Calculations on a Si vacancy (V_Si) in sinoite (Si2N2O) (charge -1, spin 1/2, about C1 symmetry, nucleus: O with 2 Si at 1.63 Å, 2.59 Å from the atom with the most spin) with HSE06 (remark: this charge is never the stable one) yield a l = 1 component of the spin population in the atom's PAW sphere of 0.038 electrons.
With HSE06, we obtain for an O interstitial (O_i) in bixbyite In2O3 (space group Ia-3, no. 206) (charge +1, spin 1/2, about C1 symmetry, nucleus: In with 6 O at 2.08 to 2.21 Å, 3.15 Å from the atom with the most spin) (remark: the isotropic part lacks core polarization) a principal ¹¹⁵In hyperfine coupling constant of smallest magnitude of -25.7 MHz, an intermediate-magnitude principal value of the ¹¹⁵In hyperfine tensor of -25.8 MHz and a largest-magnitude principal component of the indium-115 hyperfine interaction of -26.8 MHz.
Calculations on the aqueous cleavage of the Si-N bond of Si(NHSiH3)2F-NHSiH3 (a cluster model of silicon nitride) by H3PO4 (3 further explicit waters, etchant at 1 mol/L, associative path) with ωB97M-V/SMD//B3LYP-D4 (remark: this method missed its lab check; ωB97M-V's Si-N barriers are far below those from measured etch rates) yield a contribution of the gas-phase electronic energy to Δ‡G at T = 25 °C of -106.5 kJ/mol, a solvation part of ΔG_act (continuum model, T = 25 °C) of 83.6 kJ/mol, a zero-point correction to the Gibbs free energy barrier at 25 °C of 7.6 kJ/mol, a ΔH_therm contribution to ΔG‡(25 °C) of -1.2 kJ/mol and an entropic component of the activation free energy (−TΔS, 25 °C) of 58.3 kJ/mol.
When Al3Ta (I4/mmm) is measured, the formation enthalpy is -95.3 kJ/mol, or -0.247 eV/atom (298 K, Knudsen effusion mass spectrometry). Calculations on D022 Al3Ta (space group I4/mmm) with r2SCAN+rVV10//rev-vdW-DF2 yield a formation energy of -0.4 eV/atom.
Calculations on SiF2 on the Si-terminated (10-12) surface of TaSi2 with rev-vdW-DF2 yield a shortest interfacial Si–Ta bond, adsorbate Si to surface Ta of 2.50 Å, a shortest bond from adsorbate Si to surface Si of 2.67 Å and an intra-adsorbate F–Si bond length of 1.61 Å.
With HSE06-D3(BJ)//r2SCAN+rVV10, we obtain for the reaction O-H* + Hf(NMe2)4 → O-Hf(NMe2)3* + HNMe2 (Hf(NMe2)4 = tetrakis(dimethylamido)hafnium) at a full inhibitor layer of acetic acid (bound by AcOH + OH* → C2H3O2* + H2O; 3.4 per nm²) on amorphous WO3 with 4.1 OH/nm² (model of the native oxide on W) (surface cell area 1.46 nm²) (remark: not checked against measurements; from a constrained structure, not a true saddle; its electronic state is in doubt; may be too low, as electrons probably enter the slab's coarsely sampled conduction band; one patch of a glass that a learned potential made; the true top may be higher) a TS energy relative to separated reactants of -0.41 eV, an activation energy Ea referenced to the adsorbed state of 0.91 eV and a ΔE‡ shift of the TS level by the inhibitor (inhibited − uninhibited, best site on each) of 0.84 eV.
Calculations on the gas-phase dissociative ionization e⁻ + SeH(OtBu) → Se(OtBu)⁺ + H + 2 e⁻ with r2SCAN-D4//ωB97X-D3(BJ) (remark: not checked against measurements) yield a 0 K thermochemical limit for the reaction of 10.92 eV.
With HSE06, we obtain for an O vacancy in amorphous Ga2O3 (mean over samples, Fermi level at the conduction band minimum, against ½O2) (remark: a learned potential made the glass; not checked against measurements) a sum of the lowest formation energy and the long-range migration barrier, charge +2 of 5.22 eV.
With r2SCAN+rVV10, we obtain for a substrate-free ZrO2 film with a thickness of 8 cation layers, cut parallel to the (101) plane of the polar Pca21 crystal (polar axis: c, cell area: 37 Å², adsorbed H2O: 3 per face, H⁺ moved from positive to negative face: 1) (remark: not checked against measurements) an effective coordination number in cation layer 7, counted from the positively polarized surface of 6.9 and an effective coordination number in cation layer 8, counted from the positively polarized surface of 6.5.
With r2SCAN on rescaled PBEsol geometries, we obtain for a suspended (110)-oriented film, 2.99 nm in thickness, of CoAl (space group Pm-3m, no. 221) (15 monolayers, 300 K, transport along [1-10]) (remark: not checked against measurements) a G_ball/W (ΔEF = -0.2 eV) of 13.7 G₀/nm, a G_ball/W (ΔEF = -0.1 eV) of 13.7 G₀/nm, a G_ball/W (ΔEF = +0.1 eV) of 14.2 G₀/nm and a G_ball/W (ΔEF = +0.2 eV) of 17.8 G₀/nm.
With HSE06, we obtain for Al on N's site in a stack of monoclinic HfO2(001) between TiN(111) electrodes (in the electrode's outer plane at interface 1, at a site bonded to 6 Ti, 6.3×10¹³ per cm²) (remark: one site in one model; the defect moves or rebonds away from this site; far spins add noise; a hybrid's energy for a metal is a doubtful reference; not checked against measurements) a formation energy at the electrode's Fermi level (against fcc Al and N2 molecules) of 5.79 eV.
With r²SCAN, we obtain for an O atom (bonded to 1 In and 2 Ga; 3.95 Å from the defect) at an O vacancy holding two H (charge 0; as two H on metals; the missing O was bonded to 1 Ga and 3 Zn; nearest metals Zn at 1.7 Å, Zn at 1.9 Å, Zn at 1.9 Å, Ga at 2.4 Å and In at 3.5 Å) in amorphous In-Ga-Zn oxide (In:Ga:Zn = 1:2:1) (remark: not checked against measurements; a learned potential made the glass; includes a lasting rearrangement of the glass; with the core hole its sign may differ) an initial-state O 1s core-level shift (CLS) from the mean O binding energy in the defect-free film of 0.10 eV and an initial-state ΔBE(O 1s) vs. the same atom without the defect of 0.02 eV.
With HSE06 on r2SCAN geometries, we obtain for an In atom (neighbours O at 2.14, 2.17, 2.17, 2.22 and 2.52 Å; H at 1.83 Å; nearest metal Zn at 2.99 Å; 1.83 Å from the defect) at an O vacancy holding one H (charge -1; as H on metal; the missing O was bonded to 3 In; nearest metals In at 2.0 Å, In at 2.2 Å, In at 2.3 Å, Ga at 3.2 Å and Zn at 3.6 Å) in amorphous InGaZnO4 of low density (4.75 g/cm³) (remark: such values missed their lab check, which had only other elements; a learned potential made the glass; it may ionize in a larger cell; metals trap two of the electrons, and in HSE06 such forms are almost never as stable as charge +1) a QCC C_Q for In-115 of 89 MHz and an EFG tensor asymmetry of 0.44.
With r2SCAN+rVV10, we obtain for the band of the antisymmetric C-H stretch of CH3 bonded to Si (2 modes per cell) at the reacting site after the step O-H* + SiMe2(NMe2)2 → O-SiMe(NMe2)2* + CH4 on a-SiO2 surface at a coverage of 4.1 OH/nm² (1.5 nm² surface cell) (remark: one small patch, and a learned potential made the glass; the product may have lower forms) a mean bond distance of the stretching bonds of 1.093 Å and an interatomic force constant along the bond axis, from the Cartesian Hessian of 30.2 eV/Å².
With PBEsol, we obtain for the (223) surface of Al3Sc (L12 structure, unreconstructed, vicinal to (111), second lowest-energy edge termination in PBEsol at midway chemical potentials, whose least coordinated atom is Al with 7 neighbours, with 0.33 fewer Sc atoms per period than the crystal and its terraces would have) (remark: not checked against measurements) a WF of 4.2 eV.
Calculations on YCu (space group Pm-3m, no. 221) (r2SCAN-optimized geometry) with HSE06 + Boltzmann transport with a constant mean free path (remark: the same calculation in r2SCAN missed its lab check) yield a 1/(e·abs(mean RH)) at 295 K of 5.25 ×10²² cm⁻³ and a Hall mobility per nm of mean free path at 295 K of 1.04 cm²/Vs.
Calculations on a (31-43) twin in TaN (WC prototype) with r²SCAN (remark: not checked against measurements; a lower structure may exist) yield a grain boundary formation energy of 3.528 J/m^2 and a grain boundary excess volume per unit area of 0.68 Å.
With LDA, we obtain for rutile TiO2 with 2 Al_Ti and 1 V_O per 16-f.u. cell (film orientation: (100), biaxial strain: +1%, space group: P1, configuration: lowest in energy found, axes: ideal rutile cell) (remark: the same calculation in r2SCAN+rVV10 missed its lab check; the rutile cell can't hold a distortion that may lower it; the cell is polar, so this may be a frozen ferroelectric's response; r2SCAN+rVV10 missed a lab check of how strain shifts anatase's soft mode; undoped rutile TiO2 comes out much too soft) an ω_soft (E ∥ a) of 80 cm^-1, a soft-mode frequency along the b axis of 80 cm^-1, a soft-mode frequency (E ∥ c) of 43 cm^-1, a soft-mode fraction of the ionic dielectric constant along a of 0.38, a ratio of the soft-mode dielectric strength to the ionic permittivity along b of 0.45 and a soft-mode fraction of the ionic dielectric tensor component ε_ion,cc of 0.92.
With ωB97M-V//ωB97X-D3(BJ), we obtain for the gas-phase reaction HfCp2Cl2 + SiF(OH)(OSiH3)2 → Hf(OSiF(OSiH3)2)Cp2Cl + HCl (second reactant: a molecular model of a silanol beside a fluoride; surface modeled: silica) (remark: not checked against measurements) a ΔH‡ (298 K, singlet path, vs. separated reactants) of -6.0 kJ/mol.
Calculations on the reaction AsHCl2(g) → AsCl2(g) + H(g) with B2GP-PLYP-D3(BJ)//ωB97X-D3(BJ) (remark: not checked against measurements) yield a D_0 of 2.67 eV.
Calculations on slip by 1/3[1-100] on (0001) in AlN (space group P63mc) (in the glide set, under 3% tensile strain along the plane's normal, counting the work against that constant stress) with LDA on r2SCAN geometries (remark: not checked against measurements) yield an unstable SFE with out-of-plane relaxation only of 2239 mJ/m² and a GSFE at full slip (normal relaxation only) of 134 mJ/m².
With DD-r2SCAN, we obtain for Co on Ga's site in zinc-blende GaAs (space group F-43m) (in its lowest form at each charge) a ΔV_rel (q = -1, EF = EV) of -3.2 Å³, a trace of the relaxation volume tensor for q = -1, EF at the CBM of -21.3 Å³, a change in formation energy per unit tensile biaxial strain in the (001) plane for charge state -1 with the Fermi level at the valence band maximum of 17 meV/% and a linear coefficient of E_f(ε) for uniaxial stress in the [110] direction, ε > 0 in tension, charge state -1, εF at the VBM of 8 meV/%.
With ωB97M-V//ωB97X-D3(BJ), we obtain for Cl loss from gas-phase C2HCl3⁺ to give rearranged CCl2CH⁺ (parent molecule: trichloroethylene) (remark: not checked against measurements) a 0 K dissociation energy of 3.19 eV.
With transition-state theory on rev-vdW-DF2//r2SCAN+rVV10 (no better than guessing on published processes), we obtain for the initial uptake of dicarbonyl(methylcyclopentadienyl)(nitrosyl)molybdenum after the inhibitor acetylacetone (enol) (100 Pa; a full layer wherever it stays) on bare TiN(100) versus amorphous SiO2 with 4.1 OH per nm² (precursor at 10 Pa) (remark: this method missed its lab check on sticking probabilities; first steps on ideal surfaces, not a film's selectivity; one patch of a glass that a learned potential made; the limits are for a further step that takes 1 s or no time; the slab has a lower form; this approach missed its lab check on selectivity; uptake on TiN(100) may be too low) a lower-bound log₁₀ uptake-rate ratio, TiN(100)/SiO2, at 150 °C of -36.1, a lower-bound log₁₀ uptake-rate ratio, TiN(100)/SiO2, at 250 °C of -29.6, a lower-bound log₁₀ uptake-rate ratio, TiN(100)/SiO2, at 350 °C of -25.3, an upper end of the estimated range of log10 of the TiN(100)-to-SiO2 uptake rate ratio at 150 °C of -12.4, an upper end of the estimated range of log10 of the TiN(100)-to-SiO2 uptake rate ratio at 250 °C of -10.5 and an upper end of the estimated range of log10 of the TiN(100)-to-SiO2 uptake rate ratio at 350 °C of -9.2.
With RPBE//rev-vdW-DF2, we obtain for surface-bound CH on the (110) facet of molybdenum (supercell area of 1.12 nm²) an average formation energy per adsorbate at a coverage of 0.9 nm⁻², relative to gas-phase CH4 and H2 of 0.54 eV, an average formation energy per adsorbate at a coverage of 3.6 nm⁻², relative to gas-phase CH4 and H2 of 0.48 eV, an average formation energy per adsorbate at a coverage of 5.3 nm⁻², relative to gas-phase CH4 and H2 of 0.69 eV, an average formation energy per adsorbate at a coverage of 7.1 nm⁻², relative to gas-phase CH4 and H2 of 0.79 eV, an average formation energy per adsorbate at a coverage of 8.9 nm⁻², relative to gas-phase CH4 and H2 of 0.96 eV and an average formation energy per adsorbate at a coverage of 10.7 nm⁻², relative to gas-phase CH4 and H2 of 1.11 eV.
With ωB97M-V/SMD//B3LYP-D4 with 12 explicit outer waters, we obtain for [Mn(C3H4N2)(H2O)5]²⁺(aq) ⇌ [Mn(C3H4N2)(OH)(H2O)4]⁺(aq) + H⁺(aq) (ligand, in any protonation state: imidazole) (remark: this method missed its lab check; the method's mean absolute error on like measurements is 1.6 log units) an acid ionization constant (pK_a) at 25 °C of 7.7 and a ΔG°_rxn(25 °C) of 43.7 kJ/mol.
Calculations on SiH2Cl2 adsorbed on Co/Si-terminated CoSi(100) with r2SCAN+rVV10//rev-vdW-DF2 (remark: the same calculation in rev-vdW-DF2 missed its lab check; some starts fell apart, so it may be short-lived; the slab's lower magnetic state isn't used) yield an adsorption energy, with more negative values meaning stronger binding of -1.88 eV and a formation energy relative to HCl(g), SiH4(g) and H2(g) of -3.54 eV.
Calculations on rutile TiO2 with 2 Ga_Ti and 1 V_O per 8-f.u. cell (most stable configuration found, (110)-oriented film coherently strained on SnO2, P1 symmetry, axes of the ideal rutile cell with a ≤ b, monodomain, 0 K, fixed strain) with LDA (remark: the same calculation in r2SCAN+rVV10 missed its lab check; for one orientation of the dopants; the cell is polar, so this may be a frozen ferroelectric's response; undoped rutile TiO2 comes out much too soft) yield a through-thickness large-signal dielectric constant κ for a ±1 MV/cm field swing of 32.3, an induced out-of-plane polarisation at a field of 1 MV/cm, in the stiffer sense of 2.76 μC/cm² and an electrostatic energy density stored at 1 MV/cm in the dielectrically stiffer direction along the film normal of 1.38 J/cm³.
Calculations on the reaction Ni(CH2CHCH2)(Cp)* + H* → Ni(Cp)* + CH3CHCH2* on Ni-terminated δ-Ni2Si(100) (axes b < a < c) with harmonic transition-state theory on optB88-vdW//rev-vdW-DF2 (remark: the same calculation in rev-vdW-DF2 missed its lab check on barriers; only an estimate, as no saddle converged) yield a base-10 logarithm of the per-site forward rate constant in s⁻¹ at 200 °C and unit coverages of 6.1, a base-10 logarithm of the per-site forward rate constant in s⁻¹ at 300 °C and unit coverages of 7.4, a base-10 logarithm of the per-site forward rate constant in s⁻¹ at 400 °C and unit coverages of 8.3 and a log10 of the reverse rate coefficient in s⁻¹ per surface site at 300 °C, for unit coverages of the reacting species of 0.5.
With r2SCAN+rVV10, we obtain for one Cu atom on free-standing monolayer 1H-MoSe2 with one Se vacancy in the upper face (remark: this method missed its lab check) a binding energy at the global-minimum site with respect to the free atom, positive if bound of 3.43 eV, an energy of the transition state for crossing the sheet, with the free atom as zero of -0.07 eV, an adsorption energy at the most stable site relative to bulk Cu, negative if more stable than the bulk of 0.71 eV, a formation energy of the pass-through transition state, referenced to bulk Cu of 4.06 eV, a lowest-energy-site energy with respect to an adatom on the pristine monolayer of -1.81 eV and a ΔETS for passing through the sheet (ref. adatom on pristine sheet) of 1.55 eV.
With PBE0-D3(BJ)//ωB97X-D3(BJ), we obtain for the gas-phase dissociative ionization e⁻ + LuBr → Lu + Br⁺ + 2 e⁻ (remark: not checked against measurements; includes a large, rough spin-orbit shift; an atom's spin-orbit lowering may be too small) a 0 K thermochemical limit for the reaction of 16.59 eV.
Calculations on Ru at the fcc Cu Σ9 (221)[1-10] symmetric tilt GB (1 solute atom per 0.77 nm²) with RPBE (remark: the same calculation in r2SCAN missed its lab check) yield a segregation energy at the preferred site with respect to the substitutional position in bulk Cu (negative = exothermic) of 0.03 eV.